Simulation summary

Q: What does r²SCAN give for tetragonal Fe5AlB2 (I4/mcm, No. 140)?
A: The formation energy is -0.16 eV per atom.

Q: What does r²SCAN give for monoclinic Ca2RhSi (P2_1/c, No. 14)?
A: The formation energy is -0.54 eV per atom.

Q: What does r²SCAN give for triclinic B29P (P1, No. 1) (spin-restricted)?
A: The shear modulus is 199 GPa and the Young's modulus is 447 GPa.

Task: estimate the HSE06 result for monoclinic Sc4Ge4NO2F27 (Pm, No. 6).
Answer: theoretical band gap 2.33 eV